Computed values

At the PBE+D3(BJ) level, the indium telluride InTe (P6₃/mmc, no. 194) (biaxially strained by -2.4% in the (0001) plane) shows a lowest zone-center optical phonon frequency (negative if imaginary) of 17.71 1/cm.
At the PET-OMAD-S (machine-learned potential) level, Zr₅HfCN₅ (P3m1, no. 156) (remark: without LO-TO splitting) shows an ω_max(Γ) of 614 1/cm.
At the SevenNet-l3i5+D3(BJ) (machine-learned potential) level, ordered Sc₀.₅In₀.₅N (P4/mmm, no. 123) (-1% uniaxial deformation along [110]) (remark: without LO-TO splitting) shows an ω_max(Γ) of 484 1/cm.
At the SevenNet-0 (machine-learned potential) level, the tungsten chromium oxide W₂CrO₉ (Cmmm, no. 65) shows an average volume per atom of 15.0 Å³ per atom.